Calculated properties

Within r²SCAN molecular dynamics, the recoil ejection of H2O from the surface of α-cristobalite SiO2(101) with 4.9 nm⁻² of single (non-geminal) silanols and 1.2 nm⁻² of added HF (kick along the outward normal to the group H2O as a whole, which has no covalent bonds to the surface and whose H lies 0.12 Å below the highest atom, 1.63 nm² cell at 0 K, one trajectory after a recoil of 0.8522 eV) (remark: may be off, as the trajectory didn't conserve energy well) is found to have a mag. moment on the H2O (atomic spheres, 17.8 fs) of 0.00 μ_B, a mag. moment on the H2O (atomic spheres, 37.3 fs) of 0.00 μ_B, a mag. moment on the H2O (atomic spheres, 59.8 fs) of 0.00 μ_B and a mag. moment on the H2O (atomic spheres, 88.3 fs) of 0.00 μ_B.